DFT results

Cd3SSe2 (space group P63mc, #186), (10-10) surface plane, film thickness 3.7 Å / HSEsol / E_vac − E_VBM 6.18 eV
ordered Cd0.75Zn0.25S0.75Te0.25 (space group R3m, #160), (11-20) surface plane, film thickness 12.4 Å / PBEsol+D3(BJ) / E_vac − E_VBM 5.86 eV
O7P2Sr2 (space group C2/m, #12), (110) surface plane, film thickness 17.0 Å / HSE12s / E_vac − E_VBM 6.85 eV
Cs2Tl3Cl5 (space group C2/m), (010) surface, 4.6 Å film / optB88-vdW / E_vac − E_VBM 5.33 eV
Cl6HfLi2, point defect S_Cl in a sheet, on 1 of 24 sublattice sites / PBEsol / E_vac − E_VBM 6.80 eV
LiC2HO2 (space group P-1, #2), (110) surface plane, film thickness 8.9 Å / PBEsol / E_vac − E_VBM 6.51 eV
CoMnO4 (space group Imma, #74), (110) surface plane, film thickness 8.0 Å / r2SCAN+rVV10 (remark: doubtful: the run may have ended in a false, metastable or unconverged electronic or spin state) / E_vac − E_VBM 6.70 eV
CScSeY (space group R3m, #160), (11-20) surface plane, film thickness 7.1 Å / LDA / E_vac − E_VBM 3.96 eV